Computed values

1. BaSrCu2Sb2 (space group Imm2, no. 44): r2SCAN DOS within ~0.4 eV of EF 0.166 states/eV per atom, maximum zone-centre phonon frequency ω_max of the modelled cell 182.2 cm⁻¹, ΔE_mix vs. P63/mmc BaCuSb and P63/mmc SrCuSb 9.597 meV/atom
2. Fr6H2BrCl3 (space group Cm, no. 8), +1.5% biaxial strain in the (100) plane: PET-MAD-S 1.6 (machine-learned potential) strain energy 1.129 meV/atom, direction-averaged in-plane stress σip (positive for tension) 0.282 GPa
3. InAl2NP2 (space group I-4m2): MS2 electron effective mass 0.12 m₀
4. Lu2CrO6 (space group I-42m, no. 121): PBEsol V/N 13 Å3/atom
5. VOCl2Br (space group C2/m): r2SCAN+D3(BJ) (remark: without LO-TO splitting) ω_max(Γ) 420 cm⁻¹
6. CaMg2Au2 (space group I4/mmm, no. 139): AM05 E_f -0.6 eV atom⁻¹
7. BaPt4In (space group F-43m): HSE06 DOS within ~0.2 eV of EF 0.263 states/eV per atom
8. LaOF (space group P4/nmm), on the lattice of PrOF: PBEsol lowest q = 0 optical phonon frequency ν_opt (minus sign if imaginary) 110.6 cm⁻¹